Computed values

crystal, space group, method, remark, energy difference ΔE with respect to the fluorite structure [meV atom⁻¹]
HfO2, Pca21, PBE, doubtful: it includes the strain energy of another functional's geometry, -54.78
anatase-type ZrO2, -, TPSS, doubtful: it includes the strain energy of another functional's geometry, -7.78